First-principles data

Within r²SCAN0, orthorhombic ZrHfSe<sub>10</sub> (space group Amm2, #38) (remark: doubtful: it includes the strain energy of another functional's geometry) is found to have an energy of mixing from ZrSe5 and HfSe5 in the Cmcm structure of 0.046 meV/atom.